Calculated properties

Crystal	Symmetry	Method	Computed band gap [eV]
tetragonal Rb2TlVOF5	I4mm	DFT-HSE06	4.21